compound & symmetry & system & method & remark & volume [Å³ per atom] \\
\hline
TiMnTe4 & P-3m1 & -1.5% biaxial strain in the (0001) plane & r2SCAN+rVV10 & doubtful & 27 \\